α-cristobalite SiO2(101) with 4.9 single silanols per nm², reaction Al-O-H* + SiCl4 → Al-O-SiCl3* + HCl (next cycle's ligand exchange; following O-H* + AlMe3 → O-AlMe2* + CH4 and then O-AlMe2* + H2O → O-AlMe(OH)* + CH4 and then O-AlMe(OH)* + H2O → O-Al(OH)2* + CH4; the grafted Al is bonded to one O and one OH of the surface), 1.63 nm² cell
functional: rev-vdW-DF2//r2SCAN+rVV10
remark: r2SCAN+rVV10 missed its lab check on barriers; a barrierless path may exist; the starting surface has a lower form
activation barrier (from the adsorbed state): 0.28 eV
transition-state energy (relative to the separated reactants): -0.18 eV
reverse barrier (from the adsorbed products): 0.81 eV
overall barrier (largest rise from any state to a later one, desorption included): 0.28 eV